Crystal; Space group; Case; Method; Remark; Result
half-Heusler TiIrSn; -; -; r²SCAN; -; E_f -0.68 eV atom⁻¹
Mn3PdO8; R-3m; -; r2SCAN+U+rVV10; -; theoretical Eg (direct) 1.80 eV
sulphotsumoite (Bi3Te2S); -; -; HSE06 with spin-orbit coupling; -; "Rashba-like share of the spin pattern at the bottom of the conduction band (HSE06 hybrid functional) 0.00 %; HSE06 VBM valley splitting 0.000 meV; difference between the minimum direct gap and the fundamental gap (HSE06+SOC) 0.01 eV"
chernovite-(Y) (YAsO4); -; (100) surface plane; HSE06, as a correction to r2SCAN; -; "EA (HSE06) 2.88 eV; HSE06-calculated ionization energy (IE) 9.06 eV"
6H-perovskite Ba3MgIr2O9; -; -; r²SCAN; -; "density 7.79 g/cc; atomization energy per atom 5.31 eV atom⁻¹"
Mn9Co4Ga11; #12; (10-1) surface plane; r²SCAN; perhaps lowered by a distortion; γ_surf 1.54 J/m2
TiMnPt2; I4/mmm; -; r²SCAN; -; E_f -0.88 eV atom⁻¹
Rb2SbBr5; Pnma; (102) surface; r2SCAN+rVV10; -; γ_surf 0.18 J/m2
Zn2SnS4; #82; -; a calculation of effective masses (r2SCAN on HSE06's structure, without spin-orbit coupling); -; "DOS effective mass of electrons mde 0.24 m_e; hole density-of-states effective mass 2.28 m_e; avg. mh* 0.90 m_e; smallest splitting between the lowest and next conduction bands near the conduction band minimum 1.34 eV; electron effective mass in the lightest direction 0.24 m_e; heaviest principal electron mass 0.28 m_e"
cristobalite SiO2; #92; interstitial hydrogen atom (H_i); r2SCAN, against HSE06's band edges; -; "defect donor level below the conduction band edge 2.77 eV; ionization energy of the deepest defect level, measured from the nearer band edge 2.77 eV; acceptor level above the VBM 4.79 eV; defect formation energy of the +1 hydrogen interstitial at the valence band edge with respect to gaseous H2 -1.61 eV"
YAuTe2; #156; -; r2SCAN+rVV10; -; "theoretical Eg (direct) 0.70 eV; theoretical band gap with SOC 0.54 eV"
Ca3GaAs3; #62; -; a fit to the RPA's screening (on r2SCAN's bands); -; inverse screening length 1.20 Å⁻¹